According to r2SCAN, CsAgFeCrV₂O₉ (P2₁/m) has a net magnetic moment μ of 0.00 μB/atom.

According to r2SCAN, a (100)-oriented surface of melilite-type Y₂Be₂SiO₇ has a surface energy σ of 1.43 J/m2.

At the r²SCAN with spin-orbit coupling, self-consistent level, Zr2Fe3Os (P63/mmc) shows a K (self-consistent r2SCAN+SOC) of 1.33 MJ/m³ and a magnetocrystalline anisotropy energy (MAE) per magnetic atom from self-consistent r²SCAN calculations of 0.253 meV.

At the HSE06 level, KLaReTcO₆ (P2₁/m) shows a computed band gap of 1.78 eV.